DFT results

Hf6Zr2N(1 1 1) slab (Fm-3m), 20.6 Å film | MACE-MPA-0 (machine-learned potential) | surface energy per unit area: 1.54 J m-2
Ru3PtGa4 (R-3m), neutral Ga vacancy (8-fold site), 32-atom cell | HSE06 (remark: doubtful: the average over energy may be far from the value at the Fermi level itself, and can even change the other way) | near-Fermi-level density of states (DOS, window half-width ≈ 0.4 eV): 0.309 states/eV per atom
YAlNb2O8 (C2) | vdW-DF-cx | volume: 10.8 A^3/atom
CaMgGe(0 0 1) slab (Pnma), 16.6 Å film | PBEsol | ionization potential (IP): 2.60 eV
W3GaAl3Ge2 (C2), (001) surface, 6.7 Å film | r²SCAN+SOC | work function Φ: 4.30 eV
Ta3Pd (Cmmm), (100) surface, 6.9 Å film | HSE06 | calculated bandgap energy: 0.00 eV
Cd2BiAsO6 (Cmc21), neutral native Cd interstitial, 40-atom cell | HSE06 | calculated widest band gap in the vicinity of the Fermi level: 1.750 eV | calculated electronic gap between occupied and empty levels: 1.426 eV
ScPdAg(0 1 0) slab (Cmcm), 13.7 Å film | SevenNet-0 (machine-learned potential) | surface energy per unit area: 1.26 J m-2
alpha-V2O5 (Pmmn), As atom occupying an O lattice site (2-fold site), 1 in 20 | r²SCAN | mean distance between the dopant and its 2 nearest neighbours: 1.793 angstrom | lattice volume change on a per-atom basis: 0.882 %
Ta8Nb2C7S (Cm), close pair | HSE06 | near-Fermi-level density of states (DOS, window half-width ≈ 0.4 eV): 0.276 states/eV per atom
Ca3MgIn12 (P4/mmm), neutral Ca vacancy (site 1 of 2), 32-atom cell | PBEsol | near-Fermi-level density of states (DOS, window half-width ≈ 0.4 eV): 0.499 states/eV per atom
Pt4S2Se3Te3 (Cm), 2D form, 1 layer | LDA (remark: doubtful: the gap is so narrow that the bands may be crossed or inverted) | calculated bandgap energy: 0.13 eV